DFT results

H-passivated Ge(100)-2×1 surface made up of H–Ge–Ge–H dimers, band of the Hf-N stretch of N bonded to two C and Hf (mixed with the rock of CH3 bonded to N; the lower in wavenumber of 2 such; one mode per cell) at the reacting site after the step Ge-H* + Hf(NEtMe)4 → Ge-Hf(NEtMe)3* + HNEtMe, A_cell = 1.3 nm² | DFT-PBEsol (remark: the product may have lower forms) | harmonic frequency ω: 498 cm⁻¹
InGaZnO4 in the amorphous state, O atom (bonded to 1 In, 1 Ga and 1 Zn; 2.83 Å from the defect) at an O vacancy holding one H (charge +1; as H on metal; the missing O was bonded to 2 Ga and 1 Zn; nearest metals Zn at 2.2 Å, Ga at 2.2 Å, Ga at 2.4 Å, Zn at 2.8 Å and Ga at 3.2 Å) | DFT-r2SCAN (remark: not checked against measurements; a learned potential made the glass; without the cell's charged background, about 0.2 eV higher per unit of positive charge; with the core hole its sign may differ) | initial-state oxygen 1s core-electron binding energy minus its mean value in the film without defects: -0.16 eV | initial-state O 1s core-level binding energy shift relative to the same atom in the defect-free structure: 0.02 eV
(100) 180° domain wall in orthorhombic Pca21 HfO2, with polar layers in register and the tetragonal pattern intact, strained -2% biaxially in the plane normal to the polar axis | DFT-PBEsol (remark: not checked against measurements) | domain wall formation energy per unit area: 281.3 mJ/m² | Em of the whole wall for one step, with O retained in its cation tetrahedron: 91.7 mJ/m² | difference in polarization between the two sides of the wall, O staying in its cation tetrahedron: 120.9 μC/cm2
cubic copper (Cu) (Fm-3m), substitutional Ca on the Cu site at the maximum of the generalized stacking fault energy (GSFE) curve for 1/2[1-10] slip on the (110) plane | RPBE on r²SCAN geometries (remark: not checked against measurements) | E_seg at the site nearest the fault plane, negative for binding: -0.554 eV
Ir(CH2CHCH2)3 adsorbed at the (011) face of IrSi with Si termination (axis convention b < a < c) | r²SCAN+rVV10//rev-vdW-DF2 (remark: the same calculation in rev-vdW-DF2 missed its lab check on binding energies) | adsorption free energy in the harmonic approximation at 200 °C and 10 Pa: -1.13 eV | adsorption free energy in the harmonic approximation at 300 °C and 10 Pa: -0.83 eV | adsorption free energy in the harmonic approximation at 400 °C and 10 Pa: -0.53 eV
GaAs (F-43m) with O replacing 3.7% of the As atoms (8.1×10²⁰ cm⁻³), periodic dopants in the neutral charge state, lattice vectors of the r2SCAN-relaxed undoped host, spin-orbit effects omitted | TASK on r²SCAN geometries (remark: not checked against measurements; one dopant per cell can't show mixed charge states) | number of delocalized host-band carriers per dopant atom: 0.00
gas-phase protolysis NiCp2 + HCOOH → Ni(HCOO)Cp + CpH | transition-state theory with Eckart tunneling on r²SCAN-D4//ωB97X-D3(BJ) (remark: the same calculation in ωB97M-V missed its lab check on rates) | log₁₀[k∞(100 °C)/(cm³ molec⁻¹ s⁻¹)]: -20.6 | log₁₀[k∞(200 °C)/(cm³ molec⁻¹ s⁻¹)]: -19.1 | log₁₀[k∞(300 °C)/(cm³ molec⁻¹ s⁻¹)]: -18.2 | log₁₀[k∞(400 °C)/(cm³ molec⁻¹ s⁻¹)]: -17.5
the second intermediate in the aqueous cleavage of the Si-N bond of SiF3-NH2 (a cluster model of silicon nitride) by water, 3 further explicit waters, in pure water, associative path; at this point: adduct | B3LYP-D4/C-PCM | Si–N_LG distance (LG: leaving group): 1.734 Å | interatomic distance between Si and O in the new bond: 1.696 Å | angle between the newly bound group and the leaving group at the reaction center: 121 degrees
wurtzite GaN with Y on 33.3% of the cation sites, (0001) film at +3% biaxial strain, one quasi-random Ga32Y16N48 cell | r²SCAN+rVV10 (remark: not checked against measurements) | thickness-mode electromechanical coupling coefficient kt²: 14.3 %
rearranged configuration of the OH-covered amorphous Al2O3 surface after exchange of 1.8 OH groups per nm² for Cl, A = 1.11 nm² per surface cell | rev-vdW-DF2//r²SCAN+rVV10 (remark: a rebuilt layer, which a real surface needn't reach; one patch of a glass that a learned potential made) | change in the vacuum level from the unmodified surface, with potentials aligned deep in the slab: 1.36 eV
aqueous conversion of [Ru(C6H5O7)(OH)(H2O)2]⁻ (octahedral, doublet, ligand bound by 1 alcohol O and 2 carboxyl O, protonated at carboxyl O) to [Ru(C6H5O7)(OH)(H2O)2]⁻ (octahedral, doublet, ligand bound by 1 alcohol OH and 2 carboxyl O, protonated at coordinated alcohol O), ligand, in any protonation state: citrate | r²SCAN-D4/SMD//B3LYP-D4 with no outer waters (remark: not checked against measurements) | standard Gibbs free energy change at 25 °C: 13.9 kJ/mol
surface reaction Mo(HBr)(NH)Br2(ads) → Mo(NH)Br2(ads) + HBr(ads) on Mo/N-terminated β-Mo2N(001) | harmonic transition-state theory on rev-vdW-DF2 (remark: this method missed its lab check on barriers; the saddle has no imaginary mode on a rigid slab) | base-10 logarithm of the forward reaction rate constant in s⁻¹ at 200 °C: 11.1 | base-10 logarithm of the forward reaction rate constant in s⁻¹ at 300 °C: 11.3 | base-10 logarithm of the forward reaction rate constant in s⁻¹ at 400 °C: 11.5 | log10 of the reverse rate constant in s⁻¹ at 300 °C, per site at unit coverages: 10.1
layered hexagonal GaN (layers constrained to be planar) with 25% of the cations replaced by Sc atoms that fill adjacent basal planes one after another, Ga36Sc12N48 supercell, cell shape and volume relaxed to zero stress | HSE06 on r²SCAN+rVV10 geometries (remark: not checked against measurements) | energy relative to the wurtzite phase: 319.2 meV per formula unit
*CH3CC → *CH2CC + *H over Mo(321) | r²SCAN+rVV10//rev-vdW-DF2 (remark: not checked against measurements) | reaction energy at infinite separation of the adsorbed species: -0.31 eV
a vacancy of Se beside a vacancy of Se in the same plane in free-standing monolayer 1T-HfSe2 | r²SCAN+rVV10 (remark: a shallow level, mostly set by the cell's size; depends on the cell's size; an unsure charge correction; such values missed their lab check) | transition level ε(2+/1+) measured from the VBM: 0.48 eV | transition level ε(2+/1+) measured down from the CBM: 0.47 eV | ε(+2/+1) vs. vacuum: -5.42 eV
hydroxylated monoclinic ZrO2(-111), with 4.5 bridging OH per nm², reaction C4H9O2* + H* → C4H10O2 at a full inhibitor layer of butanal (bound by butanal + H* → C4H9O*; 3.0 per nm²), 1.33 nm² cell | optB88-vdW//r²SCAN+rVV10 (remark: r2SCAN+rVV10 missed its lab check on layers' densities and losses; the reference surface relaxed to a lower form) | barrier height: 0.89 eV | reaction energy ΔE, products in the adsorbed state: 0.66 eV | energy of reaction to the separated products: 2.50 eV | by-product desorption energy: 1.85 eV